Calculated properties

DFT-HSE06 predicts that BaNa2HfSe4 [I-42m] has a calculated E_gap of 3.35 eV. DFT-HSE06 gives CdHgSeTe4Zn3 [Pm] (uniaxial strain ∥ [010]: +3%) a calculated lowest direct band-gap energy E_dir of 0.738 eV.